Calculated properties

hexagonal HfMoN2 [P-6m2], (11-20)-oriented surface, 7.2 Å film | r²SCAN | WF: 3.14 eV